DFT results

monoclinic zirconia, carbon–calcium defect pair (C_O–Ca_Zr), charge -1, spin 1/2, on the O site with 3 Zr at a mean 2.09 Å, about C1 symmetry, nucleus: Zr with 7 O at 2.05 to 2.27 Å, 3.13 Å from the atom with the most spin | DFT-HSE06 | e²qQ/h (⁹¹Zr) -23.7 MHz | EFG asymmetry parameter η 0.88 | N↑ − N↓ in the atom's Voronoi cell 0.012 electrons | Ns↑ − Ns↓ in the atom's PAW sphere 0.004 electrons | l = 1 component of the spin population in the atom's PAW sphere 0.001 electrons | d-orbital spin population in the atom's PAW sphere 0.008 electrons
ordered Hf0.5Zr0.5O2 (No. 7), aluminum–fluorine defect pair (Al_Zr–F_O), polar orthorhombic phase, Hf and Zr in alternate (001) planes, charge -1, spin 1/2, on the O site with 1 Hf and 2 Zr at a mean 2.11 Å, about C1 symmetry, nucleus: Zr with 7 O at 2.06 to 2.29 Å, 3.49 Å from the atom with the most spin | r2SCAN on HSE06 geometries (remark: not checked against measurements) | e²qQ/h (⁹¹Zr) -18.6 MHz